According to r²SCAN, a 2D slab of ScGe2SbSe5 (P3m1) (2-layer) (remark: doubtful) has an electron work function of 6.52 eV.
At the PBEsol level, a 2D slab of ZrBr (R-3m) (2-layer) (remark: doubtful) shows an electron work function of 3.53 eV.
At the PBEsol level, the (11-20) surface of MnSb (P63/mmc) (6.0 Å film) shows an electron work function of 4.38 eV.
At the PBE level, the (010) surface of W3Mo2 (Fmmm) (6.8 Å film) shows an electron work function of 4.79 eV.
At the LDA level, the (110) face of NbP (I41md) (4.7 Å thick film) shows an electron work function of 4.88 eV.
At the PBEsol level, a (001) thin film of ZrSb (~8 Å thick, outermost Sb replaced by Pb) shows an electron work function of 3.89 eV.
At the r²SCAN level, a 2D slab of CoTe2 (P-3m1) (3-layer) shows an electron work function of 5.10 eV.
At the PBE level, the (100) face of B27 TiSi (6.5 Å thick film) shows an electron work function of 2.64 eV.
At the SCAN level, the (101) face of L10 TiGa (P4/mmm) (9.1 Å thick film) shows an electron work function of 4.44 eV.
At the PBEsol level, the (001) face of η-AuSn4 (Ccce) (13.0 Å thick film) shows an electron work function of 4.25 eV.
According to LDA, the (10-11) face of ε-TiO (9.5 Å thick film) has an electron work function of 3.65 eV. In experiments on TiO (phase not stated), the work function is 4.7 eV (photoemission spectroscopy).
At the LDA level, the (10-10) face of LiMg2 (R32) (4.7 Å thick film) shows an electron work function of 2.81 eV.
At the PBE level, a 2D slab of TiSnSe4 (P2/m) (2-layer) shows an electron work function of 5.69 eV.
At the PBEsol level, the (100) surface of Ta2NbC3 (C2/m) (6.7 Å film) shows an electron work function of 3.58 eV.
According to AM05, the (10-10) face of MgIn5 (P-62m) (15.1 Å thick film) has an electron work function of 3.66 eV.
At the optB88-vdW level, the (110) face of B2 PtAl (Pm-3m) (15.3 Å thick film) shows an electron work function of 4.94 eV.
At the PBEsol level, the (110) face of ordered Hf0.5Ti0.5Si2 (F222) (8.5 Å thick film) shows an electron work function of 4.17 eV.
At the PBE level, the (110) face of full-Heusler VMn2Al (8.2 Å thick film) (remark: doubtful) shows an electron work function of 4.74 eV.
According to r²SCAN, a (110) thin film of NiW (~9 Å thick, outermost W replaced by Pt) has an electron work function of 4.94 eV.
At the PBEsol level, the (110) face of β-Co (9.8 Å thick film) (remark: doubtful) shows an electron work function of 4.60 eV. In experiments on Co (fcc, Fm-3m), the work function is 5 eV.
According to PBEsol, the (110) face of bcc In (7.9 Å thick film) has an electron work function of 4.04 eV. Experimentally, In (I4/mmm) has a work function of 4.1 eV.
At the LDA level, the (11-20) face of TaWN2 (P3m1) (9.0 Å thick film) shows an electron work function of 4.48 eV.
At the PBEsol level, the (001) surface of LiFeO2 (I41/amd) (6.1 Å film) shows an electron work function of 4.53 eV.
At the PBE level, the (100) face of Ti6CN5 (C2/m) (4.5 Å thick film) shows an electron work function of 3.15 eV.
According to rVV10, the (001) surface of AuGa (Pnma) (9.5 Å film) has an electron work function of 4.43 eV.
At the PBE+D3(BJ) level, a 2D slab of Hf2P3I3 (Pm) (2-layer) (remark: doubtful) shows an electron work function of 4.16 eV.
According to rev-vdW-DF2, the (110) face of L10 PdPt (5.8 Å thick film) has an electron work function of 5.62 eV.
According to PBE, the (010) surface of Ta3CN2 (Amm2) (18.5 Å film) has an electron work function of 4.45 eV.
At the r²SCAN level, a (10-10) thin film of ZrN (~11 Å thick, outermost N replaced by As) shows an electron work function of 4.91 eV.
According to revPBE, the (100) face of IrCoGeSi (P21) (13.9 Å thick film) has an electron work function of 4.43 eV.
According to AM05, a (010) thin film of TiSi2 (ca. 8 Å thick) has an electron work function of 4.48 eV.
According to r²SCAN, the (101) face of RhPb2 (I4/mcm) (11.0 Å thick film) has an electron work function of 4.03 eV.